{"compound": "dolomite CaMgC₂O₆", "space_group": "R3̄", "system": "neutral magnesium vacancy (V(Mg)), 40-site supercell, all Δμ = 0 relative to the elemental phases", "method": "MACE-MPA-0 (machine-learned potential)", "formation energy E_f [eV]": 8.0}
{"compound": "PdNi₃Ge₂Si₂", "space_group": "Pm", "system": "neutral silicon vacancy (V(Si)) (6-fold site), 32-site supercell, all Δμ = 0 relative to the elemental phases", "method": "rev-vdW-DF2", "remark": "doubtful: it includes the strain energy of another functional's geometry", "formation energy E_f [eV]": 1.5}
{"compound": "ordered AlAs₀.₇₅P₀.₂₅", "space_group": "P4̄3m", "system": "neutral phosphorus vacancy (V(P)), 32-site supercell, all Δμ = 0 relative to the elemental phases", "method": "DFT-PBE", "remark": "doubtful: it includes the strain energy of another functional's geometry", "formation energy E_f [eV]": 4.3}
{"compound": "ScCu₂GaO₄ (scandium copper gallium oxide)", "space_group": "P3̄m1", "system": "neutral scandium antisite on the copper site (Sc(Cu)), 32-site supercell, all Δμ = 0 relative to the elemental phases", "method": "DFT-r2SCAN", "formation energy E_f [eV]": -1.2}
{"compound": "ordered ZnS₀.₅Se₀.₅", "space_group": "R3m", "system": "neutral sulfur antisite on the zinc site (S(Zn)) (next to 1 S and 3 Se), 28-site supercell, all Δμ = 0 relative to the elemental phases", "method": "PBE+D3", "remark": "doubtful: it includes the strain energy of another functional's geometry", "formation energy E_f [eV]": 3.4}
{"compound": "GeSi₅", "space_group": "I4̄m2", "system": "neutral germanium vacancy (V(Ge)), in the germanium-rich limit, using a cell of 30 atoms", "method": "revPBE", "formation energy E_f [eV]": 3.4}
{"compound": "Mg2Cu3Ag", "space_group": "R-3m", "system": "neutral Cu-on-Ag antisite, 24-atom cell, from the pure elements", "method": "DFT (LDA)", "formation energy E_f [eV]": -0.1}
{"compound": "Na7Al3O8", "space_group": "P-1", "system": "neutral Na vacancy (site 4 of 7), 36-atom cell, from the pure elements", "method": "DFT-r2SCAN", "formation energy E_f [eV]": 4.0}
{"compound": "ordered Sn₀.₀₆₂₅Si₀.₄₃₇₅Ge₀.₅", "space_group": "I4̄m2", "system": "neutral hydrogen interstitial (Hᵢ), 32-site supercell, all Δμ = 0 relative to the elemental phases", "method": "DFT (LDA)", "formation energy E_f [eV]": 1.1}
{"compound": "zircon-type LuPO4", "space_group": "I41/amd", "system": "neutral P-on-Lu antisite, 36-atom cell, from the pure elements", "method": "MACE-MPA-0 (machine-learned potential)", "formation energy E_f [eV]": 9.3}
{"compound": "Sc2YInAl2N6", "space_group": "P1", "system": "neutral Y-on-Sc antisite (site 2 of 2), 36-atom cell, from the pure elements", "method": "DFT-PBE", "formation energy E_f [eV]": 0.5}
{"compound": "Si₂GeO₆", "space_group": "C2", "system": "neutral hydrogen interstitial (Hᵢ), 36-site supercell, all Δμ = 0 relative to the elemental phases", "method": "PBE+D3(BJ)", "remark": "doubtful: it includes the strain energy of another functional's geometry", "formation energy E_f [eV]": 1.6}
{"compound": "MoVS₃Se", "space_group": "P3m1", "system": "neutral sulfur vacancy (Vac(S)) (site 3 of 3), 24-site supercell, all Δμ = 0 relative to the elemental phases", "method": "DFT (LDA)", "remark": "doubtful: it includes the strain energy of another functional's geometry", "formation energy E_f [eV]": 3.6}
{"compound": "SiGe", "space_group": "Ama2", "system": "neutral Ge vacancy (next to 3 Ge and 1 Si), 32-atom cell, Ge-rich", "method": "PET-MAD-S 1.6 (machine-learned potential)", "formation energy E_f [eV]": 3.1}
{"compound": "SrGa2H2", "space_group": "P-3m1", "system": "neutral Ga vacancy, 30-atom cell, from the pure elements", "method": "PET-MAD-S 1.6 (machine-learned potential)", "formation energy E_f [eV]": 2.3}
{"compound": "SrAgAs", "space_group": "P63/mmc", "system": "neutral As-on-Ag antisite, 24-atom cell, from the pure elements", "method": "DFT-r2SCAN", "formation energy E_f [eV]": 0.7}
{"compound": "intermetallic Ru₅Pt₃", "space_group": "Pmm2", "system": "neutral ruthenium vacancy (V(Ru)) (site 1 of 5), in the platinum-rich limit, using a cell of 32 atoms", "method": "DFT-r2SCAN", "remark": "doubtful: it includes the strain energy of another functional's geometry", "formation energy E_f [eV]": 1.9}
{"compound": "Ga5AlN4P2", "space_group": "P3m1", "system": "neutral Al-on-Ga antisite (site 4 of 5), 36-atom cell, from the pure elements", "method": "MACE-MPA-0 (machine-learned potential)", "formation energy E_f [eV]": -1.9}
{"compound": "Zn4TeSe3", "space_group": "P-43m", "system": "neutral Zn vacancy, 32-atom cell, from the pure elements", "method": "DFT-PBE", "formation energy E_f [eV]": 2.8}
{"compound": "Ge₇Si₅", "space_group": "P1", "system": "neutral silicon vacancy (V(Si)) (next to 4 Ge), in the germanium-rich limit, using a cell of 36 atoms", "method": "DFT-PBEsol", "formation energy E_f [eV]": 2.6}
{"compound": "tungsten(IV) sulfide (WS₂)", "space_group": "P6₃/mmc", "system": "neutral sulfur vacancy (V(S)), in the sulfur-rich limit, using a cell of 24 atoms", "method": "PBE+D3(BJ)", "formation energy E_f [eV]": 3.5}
{"compound": "Hf₄Zr₄C₃N₅", "space_group": "P1", "system": "neutral hafnium vacancy (V(Hf)) (site 4 of 4), 32-site supercell, all Δμ = 0 relative to the elemental phases", "method": "MACE-MPA-0 (machine-learned potential)", "formation energy E_f [eV]": 5.4}
{"compound": "intermetallic LaAu₂", "space_group": "Imma", "system": "neutral gold vacancy (V(Au)), in the lanthanum-rich limit, using a cell of 24 atoms", "method": "DFT-PBE", "formation energy E_f [eV]": 0.0}
{"compound": "NbW2ReS8", "space_group": "Pmm2", "system": "neutral S vacancy (site 4 of 4), 24-atom cell, from the pure elements", "method": "DFT (LDA)", "remark": "doubtful: it includes the strain energy of another functional's geometry", "formation energy E_f [eV]": 3.9}
{"compound": "bridgmanite (magnesium metasilicate)", "system": "neutral silicon antisite on the magnesium site (Si(Mg)), 40-site supercell, all Δμ = 0 relative to the elemental phases", "method": "SCAN", "remark": "doubtful: it includes the strain energy of another functional's geometry", "formation energy E_f [eV]": 6.7}
{"compound": "ordered AlP₀.₄As₀.₆", "space_group": "R3m", "system": "neutral arsenic antisite on the phosphorus site (As(P)) (site 1 of 2), 40-site supercell, all Δμ = 0 relative to the elemental phases", "method": "DFT-r2SCAN", "formation energy E_f [eV]": 0.2}
{"compound": "TaNbVN₃ (tantalum niobium vanadium nitride)", "space_group": "P3m1", "system": "neutral vanadium vacancy (Vac(V)), 24-site supercell, all Δμ = 0 relative to the elemental phases", "method": "DFT-PBEsol", "formation energy E_f [eV]": 4.5}
{"compound": "LiCoAs (lithium cobalt arsenide)", "space_group": "P4/nmm", "system": "neutral lithium vacancy (V(Li)), 24-site supercell, all Δμ = 0 relative to the elemental phases", "method": "DFT-PBEsol", "formation energy E_f [eV]": 1.3}
{"compound": "MoWTe4", "space_group": "P-6m2", "system": "neutral Te vacancy (next to 3 W), 24-atom cell, from the pure elements", "method": "rev-vdW-DF2", "formation energy E_f [eV]": 2.8}
{"compound": "GeSi2", "space_group": "Imm2", "system": "neutral Ge-on-Si antisite (next to 4 Si), 30-atom cell, Si-rich", "method": "PET-OMat-S (machine-learned potential)", "formation energy E_f [eV]": 0.0}
{"compound": "M-type LuTaO4", "space_group": "C2/c", "system": "neutral O vacancy (4-fold site), 24-atom cell, from the pure elements", "method": "DFT-PBE", "formation energy E_f [eV]": 5.9}
{"compound": "copper indium selenide (CuInSe₂)", "space_group": "P4̄m2", "system": "neutral copper self-interstitial (Cuᵢ), 32-site supercell, all Δμ = 0 relative to the elemental phases", "method": "r²SCAN+D4", "formation energy E_f [eV]": 2.0}